Calculated properties

compound  space group  method  2p orbital population per C atom (occupied states)  VBM-referenced center of mass of the occupied C 2p partial DOS [eV]  1s orbital population per H atom (occupied states)  VBM-referenced center of mass of the occupied H 1s partial DOS [eV]  2p orbital population per N atom (occupied states)  VBM-referenced center of mass of the occupied N 2p partial DOS [eV]
monoclinic C11H12ClN  P21  r²SCAN+rVV10  2.8  -4.76  0.6  -6.07  3.8  -8.08